{"compound": "BaCu5Mg5Sr", "space_group": "Pmmm", "method": "PET-OMat-S (machine-learned potential)", "lowest zone-center optical phonon frequency (negative if imaginary) [cm-1]": 56.21}
{"compound": "CoPd2Sc", "space_group": "P4/mmm", "method": "MACE-MPA-0 (machine-learned potential)", "lowest zone-center optical phonon frequency (negative if imaginary) [cm-1]": 112.8}
{"compound": "Na2P2Th", "space_group": "P-3m1", "method": "MACE-MPA-0 (machine-learned potential)", "lowest zone-center optical phonon frequency (negative if imaginary) [cm-1]": 127.9}
{"compound": "AlLa12Sn3", "space_group": "P4/mmm", "method": "PBEsol", "lowest zone-center optical phonon frequency (negative if imaginary) [cm-1]": 34.31}